Calculated properties

1. Zr6AgGa (Pm-3): SevenNet-l3i5 (machine-learned potential) (remark: without LO-TO splitting) highest-frequency Γ mode without LO–TO splitting 194 cm-1
2. Nb2Ru (P-3m1), at 4 GPa: PBEsol (remark: without LO-TO splitting) highest-frequency Γ mode without LO–TO splitting 256 cm-1
3. In7AsSb6 (R3m, no. 160): PBEsol bulk modulus B 44 GPa
4. LuNbO4 (P2/c): MACE-MPA-0+D3(BJ) (machine-learned potential) average volume per atom 11.8 Å³/atom